Computed values

Task: estimate the DFT-r2SCAN result for a TaN/BeTe(110) Schottky junction.
Answer: γ_int 0.86 J/m2

Q: What does DFT-r2SCAN give for a Lu₅Si₃/AlGaN₂(0001) Schottky junction?
A: The γ_int is 0.11 J/m2.

Q: What does DFT-r2SCAN give for TiAl on F-terminated diamond(110)?
A: The γ_int is -3.76 J/m2.

Task: estimate the DFT-r2SCAN result for a TiFe₂/Ge(111) Schottky junction.
Answer: γ_int 0.28 J/m2

Q: What does DFT-r2SCAN give for a Gd/Ga₂AsP(001) Schottky junction?
A: The γ_int is -3.95 J/m2.

Task: estimate the DFT-r2SCAN result for NbN on diamond(111).
Answer: γ_int 2.97 J/m2

Q: What does DFT-r2SCAN give for a PtSn₄/GaN(0001̄) Schottky junction?
A: The γ_int is 1.23 J/m2.

Q: What does DFT-r2SCAN give for ScSi on InAlAs2(001)?
A: The γ_int is -0.71 J/m2.

Task: estimate the DFT-r2SCAN result for a Nb/InGaP₂(001) Schottky junction.
Answer: γ_int -0.45 J/m2

Task: estimate the DFT-r2SCAN result for ScFe2 on Ge(001).
Answer: γ_int 0.10 J/m2

Task: estimate the DFT-r2SCAN result for a TaN/Si(111) Schottky junction.
Answer: γ_int 0.54 J/m2

Q: What does DFT-r2SCAN give for NbN on InGaP2(110)?
A: The γ_int is 1.37 J/m2.

Q: What does DFT-r2SCAN give for CoGa3 on Cd2SeTe(001)?
A: The γ_int is 0.78 J/m2.

Q: What does DFT-r2SCAN give for an Er₂Pt/InGaAs₂(001) Schottky junction?
A: The γ_int is -1.42 J/m2.

Q: What does DFT-r2SCAN give for a Mn₅Si₃/Si(111) Schottky junction?
A: The γ_int is 0.93 J/m2.

Task: estimate the DFT-r2SCAN result for a Tb/AlGaAs₂(001) Schottky junction.
Answer: γ_int -2.83 J/m2

Task: estimate the DFT-r2SCAN result for a MoN/SiGe(001) Schottky junction.
Answer: γ_int 0.07 J/m2

Task: estimate the DFT-r2SCAN result for LuSi on ZnO(000-1).
Answer: γ_int -6.41 J/m2

Q: What does DFT-r2SCAN give for a CoPt₃/4H-SiC(0001) Schottky junction?
A: The γ_int is -0.54 J/m2.

Q: What does DFT-r2SCAN give for a HfRu/AlGaN₂(0001̄) Schottky junction?
A: The γ_int is 1.55 J/m2.

Task: estimate the DFT-r2SCAN result for a TiSi/In₂AsP(001) Schottky junction.
Answer: γ_int 0.55 J/m2

Q: What does DFT-r2SCAN give for a NbN/ZnSe(110) Schottky junction?
A: The γ_int is 1.21 J/m2.

Task: estimate the DFT-r2SCAN result for Tm on AlGaN2(0001).
Answer: γ_int -2.41 J/m2

Q: What does DFT-r2SCAN give for a Hf/AlGaSb₂(001) Schottky junction?
A: The γ_int is 0.16 J/m2.

Task: estimate the DFT-r2SCAN result for an Yb₃Si₅/Cd₂SeTe(001) Schottky junction.
Answer: γ_int -0.15 J/m2

Q: What does DFT-r2SCAN give for a TaN/AlGaAs₂(110) Schottky junction?
A: The γ_int is 0.63 J/m2.

Task: estimate the DFT-r2SCAN result for a TiAl/AlGaSb₂(001) Schottky junction.
Answer: γ_int 0.83 J/m2

Q: What does DFT-r2SCAN give for HfNi2Si2 on AlGaN2(10-10)?
A: The γ_int is 1.46 J/m2.

Q: What does DFT-r2SCAN give for an ErGa₂/β-Ga₂O₃(2̄01) Schottky junction?
A: The γ_int is -1.17 J/m2.

Task: estimate the DFT-r2SCAN result for a Mg₂Er/GaN(0001̄) Schottky junction.
Answer: γ_int -0.63 J/m2

Q: What does DFT-r2SCAN give for a VPd₂/F-terminated diamond(001) Schottky junction?
A: The γ_int is -2.52 J/m2.

Task: estimate the DFT-r2SCAN result for PtIn2 on InP(001).
Answer: γ_int 0.89 J/m2